Computed values

[r²SCAN] B3AlN3As in No. 38, at p = 1.5 GPa: density of states N(E) averaged over approximately EF ± 0.2 eV = 0.094 states/eV per atom
[evGW@r2SCAN] In3GaP3As in Cm: calculated bandgap = 1.23 eV
[HSE] Ca2RhCuGa in No. 44, at p = 1.5 GPa (remark: without LO-TO splitting): highest phonon wavenumber at q = 0 (without LO–TO splitting) = 237 cm-1
[WC] Cd3GeN in No. 221, using the Mg3GeN cell parameters: density of states N(E) averaged over approximately EF ± 0.2 eV = 0.400 states/eV per atom
[AFQMC] TeAsI in No. 156: cohesive energy (E_coh) = 2.347 eV/atom
[HSEsol+SOC] LiYSe2 in No. 141, using the LiYS2 cell parameters: calculated bandgap = 1.67 eV
[mBEEF] La2CoNiO6 in No. 148, strained +3.6% in shear between [11-20] and [1-100]: largest local magnetic moment (spin contribution) = 1.493 μB
[HSE] Pb7Se6Te in R3m: cell volume per atom = 39.6 Å³ per atom
[LDA] Rb2InBiI6 in R3: calculated lowest direct bandgap = 0.719 eV
[GGA-PBEsol] K2PtS2 in No. 36: mean electronic dielectric constant ε∞ = 5.417, mean long-wavelength refractive index = 2.328
[GGA-PBEsol] γ-TiCu in P4/nmm, +3% biaxial strain in the (110) plane, other dimensions held: density of states N(E) averaged over approximately EF ± 0.2 eV = 0.636 states/eV per atom, average band velocity magnitude at EF = 3.744 10⁵ m/s, elastic strain energy = 24.94 meV atom⁻¹, average in-plane stress (σxx + σyy)/2 (tensile > 0) = 8.923 GPa
[r²SCAN] Sr2Rh in No. 225: ΔEf = -0.12 eV/atom